GGA-PBEsol predicts that the (101) face of AgCa₂ [No. 140] (t_film = 12.2 Å) (remark: doubtful) has a near-Fermi-level density of states (DOS, window half-width ≈ 0.2 eV) of 0.782 states/eV per atom.
GGA-PBEsol gives the (101̄1) face of Sn₂Ag₄Se₅ [No. 166] (t_film = 7.2 Å) a near-Fermi-level density of states (DOS, window half-width ≈ 0.2 eV) of 0.529 states/eV per atom.
r²SCAN gives the (112̄0) face of NiLaGe [No. 194] (t_film = 8.2 Å) a near-Fermi-level density of states (DOS, window half-width ≈ 0.2 eV) of 1.099 states/eV per atom.
GGA-PBEsol predicts that the (100) face of CuPd₃Fe [No. 63] (t_film = 3.9 Å) has a near-Fermi-level density of states (DOS, window half-width ≈ 0.2 eV) of 0.788 states/eV per atom and a maximum local spin moment of 3.320 μ_B.
r²SCAN predicts that the (0001) face of GaMg₂ [No. 194] (t_film = 14.4 Å) has a near-Fermi-level density of states (DOS, window half-width ≈ 0.2 eV) of 0.370 states/eV per atom.
GGA-PBEsol predicts that the (100) face of Al₅Ta₄ [No. 139] (t_film = 8.8 Å) has a near-Fermi-level density of states (DOS, window half-width ≈ 0.2 eV) of 0.627 states/eV per atom.
HSE gives the (010) surface of La3In2Ga2 [C2/m] (10.4 Å film) a near-Fermi-level density of states (DOS, window half-width ≈ 0.2 eV) of 0.664 states/eV per atom.
HSE predicts that the (110) face of AlCuGe [No. 216] (t_film = 8.1 Å) has a near-Fermi-level density of states (DOS, window half-width ≈ 0.2 eV) of 0.211 states/eV per atom.
HSE predicts that the (112̄0) face of Cu₂CaSi [No. 166] (t_film = 8.1 Å) has a near-Fermi-level density of states (DOS, window half-width ≈ 0.2 eV) of 0.287 states/eV per atom.
HSE predicts that a slab cut parallel to the (112̄0) plane of ZnMn₂C (about 8 Å thick, orientation given in the ordered crystal's axes, with iron in place of the outermost manganese) has a near-Fermi-level density of states (DOS, window half-width ≈ 0.2 eV) of 0.258 states/eV per atom, a spin polarisation of the electronic states near the Fermi level of 0.25 % and a maximum local spin moment of 2.876 μ_B.
HSE gives a slab cut parallel to the (010) plane of In₅Ge (thickness ~8 Å, Al replacing the outermost In atoms) a near-Fermi-level density of states (DOS, window half-width ≈ 0.2 eV) of 0.344 states/eV per atom.
HSE predicts that the (112̄0) face of NiIr₃ [No. 187] (t_film = 4.0 Å) has a near-Fermi-level density of states (DOS, window half-width ≈ 0.2 eV) of 0.905 states/eV per atom.
DFT-LDA predicts that the (010) face of SnGeTe₃ [No. 46] (t_film = 12.6 Å) (remark: doubtful) has a near-Fermi-level density of states (DOS, window half-width ≈ 0.2 eV) of 0.340 states/eV per atom.
GGA-PBEsol gives the (0001) face of Zn₂Co₃Ge₂ [No. 166] (t_film = 19.3 Å) a near-Fermi-level density of states (DOS, window half-width ≈ 0.2 eV) of 0.643 states/eV per atom.
HSE predicts that CeSb (cerium antimonide) [No. 225] has a near-Fermi-level density of states (DOS, window half-width ≈ 0.2 eV) of 0.093 states/eV per atom, a spin polarisation of the electronic states near the Fermi level of 0.16 % and a maximum local spin moment of 0.991 μ_B. In experiments on CeSb (Fm-3m), the ordered moment is 2.06 μB (NaCl structure, for Ce).
r²SCAN+SOC predicts that the (110) face of PdLaMg₂ [No. 63] (t_film = 11.9 Å) has a near-Fermi-level density of states (DOS, window half-width ≈ 0.2 eV) of 0.727 states/eV per atom.
HSE gives the (110) face of Ga₅Ni₄Ru [No. 123] (t_film = 8.3 Å) a near-Fermi-level density of states (DOS, window half-width ≈ 0.2 eV) of 0.365 states/eV per atom.
r²SCAN gives the (110) face of SnNiPdTi [No. 216] (t_film = 6.6 Å) a near-Fermi-level density of states (DOS, window half-width ≈ 0.2 eV) of 0.884 states/eV per atom.
r²SCAN gives GaIn₂Te₂Se [No. 107] a near-Fermi-level density of states (DOS, window half-width ≈ 0.2 eV) of 0.440 states/eV per atom.
HISS predicts that the (010) face of Sn₂Pd₄Ca₃ [No. 12] (t_film = 4.5 Å) (remark: doubtful) has a near-Fermi-level density of states (DOS, window half-width ≈ 0.2 eV) of 0.308 states/eV per atom.
GGA-PBEsol predicts that the (112̄0) face of NiAs-type titanium monoselenide (t_film = 6.7 Å) has a near-Fermi-level density of states (DOS, window half-width ≈ 0.2 eV) of 0.756 states/eV per atom.
SG4 predicts that the (001) face of AlAg₂SrSe₄ [No. 23] (t_film = 7.8 Å) has a near-Fermi-level density of states (DOS, window half-width ≈ 0.2 eV) of 0.517 states/eV per atom.
r²SCAN gives the (100) surface of Ru6Pt [C2/m] (8.8 Å film) a near-Fermi-level density of states (DOS, window half-width ≈ 0.2 eV) of 1.230 states/eV per atom.
HSE gives the (100) face of NiTaP [No. 62] (t_film = 9.1 Å) a near-Fermi-level density of states (DOS, window half-width ≈ 0.2 eV) of 0.373 states/eV per atom.
r²SCAN gives AgW₆ [No. 12] a near-Fermi-level density of states (DOS, window half-width ≈ 0.2 eV) of 0.489 states/eV per atom.
DFT-LDA predicts that the (11-20) surface of CoAu3Al6 [P3m1] (6.3 Å film) (remark: doubtful) has a near-Fermi-level density of states (DOS, window half-width ≈ 0.2 eV) of 0.466 states/eV per atom.
HSE12s gives the (100) face of AlZn₂SrSi [No. 107] (t_film = 8.5 Å) a near-Fermi-level density of states (DOS, window half-width ≈ 0.2 eV) of 0.358 states/eV per atom.
GGA-PBEsol predicts that the (001) face of Fe₃N₂ [No. 62] (t_film = 5.5 Å) has a near-Fermi-level density of states (DOS, window half-width ≈ 0.2 eV) of 0.719 states/eV per atom, a spin polarisation of the electronic states near the Fermi level of -59.52 % and a maximum local spin moment of 2.114 μ_B.
r²SCAN+SOC predicts that the (11-20) surface of CaZnPb [P63mc] (11.8 Å film) has a near-Fermi-level density of states (DOS, window half-width ≈ 0.2 eV) of 0.210 states/eV per atom.
HISS gives the (010) face of Pd₄PtMg [No. 65] (t_film = 11.6 Å) a near-Fermi-level density of states (DOS, window half-width ≈ 0.2 eV) of 0.642 states/eV per atom.
r²SCAN gives the (100) face of RhSrBaO₃ [No. 12] (t_film = 6.5 Å) a near-Fermi-level density of states (DOS, window half-width ≈ 0.2 eV) of 0.384 states/eV per atom.
GGA-PBEsol predicts that the (110) face of Al₅Ni₂Co₂Ru [No. 99] (t_film = 4.1 Å) has a near-Fermi-level density of states (DOS, window half-width ≈ 0.2 eV) of 0.989 states/eV per atom, a spin polarisation of the electronic states near the Fermi level of -22.48 % and a maximum local spin moment of 0.654 μ_B.